Simulation summary

| compound | space group | case | functional | remark | result |
|---|---|---|---|---|---|
| ZrTi3Ge3Si5 | P2 | As substituting for Ge (next to 2 Ge, 3 Si, 3 Ti and 2 Zr), 1 in 9 | LDA | - | density of states N(E) averaged over approximately EF ± 0.4 eV 0.361 states/eV per atom |
| In5Ag4 | - | (100) thin film, ~10 Å thick | GGA-PBEsol | - | a 3.279 Å; unit cell dimension b 11.70 Å; mean nearest-neighbour distance 2.871 Å; distance between the outermost atomic planes 10.02 Å |
| MnCr2V | I4/mmm, No. 139 | (100) face, film 8.0 angstroms in thickness | GGA-PBEsol | - | mean nearest-neighbour distance 2.366 Å; slab thickness d between the centres of the outermost atoms 6.067 Å; minimum atomic pair distance r_min 2.306 Å |
| Mg4Pd3 | R-3 | neutral Mg vacancy (next to 7 Mg and 7 Pd), 28-atom cell | r²SCAN | - | maximum host-atom displacement Δr_max 2.646 Å |
| GaIr2LaGe | P4/nmm, No. 129 | - | GGA-PBEsol | without LO-TO splitting | top zone-centre optical mode 270 cm⁻¹ |
| Fe2LaBa3O9 | P-3m1, No. 164 | neutral missing Ba atom (V_Ba) (9-fold site), supercell size: 30 atoms | GGA-PBEsol | - | density of states N(E) averaged over approximately EF ± 0.4 eV 0.243 states/eV per atom; spin polarisation in the vicinity of the Fermi level -47.98 %; total spin moment per cell 12 μB; max. atomic spin moment ms 2.204 μB |
| Pt3TeS2Se3 | P3m1, No. 156 | neutral Pt on the Se site (Pt_Se) (site 2 of 3), 36-site supercell, all Δμ = 0 relative to the elemental phases | r²SCAN+D3(BJ) | - | formation enthalpy 1.16 eV |
| Pd8Zn2Se | P4/mmm | neutral Pd-on-Se antisite, 44-atom cell | r²SCAN | - | density of states N(E) averaged over approximately EF ± 0.4 eV 0.740 states/eV per atom |
| ZnAlGaSe4 | Imma | - | GGA-PBEsol | - | theoretical density 5.323 g/cc; mean nearest-neighbour distance 2.483 Å; a 7.490 Å; unit cell dimension b 7.496 Å; lattice constant c 10.62 Å; mean nearest-neighbour (NN) distance of gallium for a coordination number of 6 2.577 Å |
| ZnCd3Si4As8 | C2 | - | r²SCAN | - | calculated energy band gap 1.09 eV |
| ZnCdBeTe3 | P3m1, No. 156 | (11-20) face, film 8.5 angstroms in thickness | GGA-PBEsol | - | surface energy γ 0.26 J m⁻² |
| Co9WTa2 | P-3m1, No. 164 | - | EAM (force field) | - | frequency of the lowest Γ-point optical mode (negative values denote imaginary frequencies) 64.55 cm⁻¹ |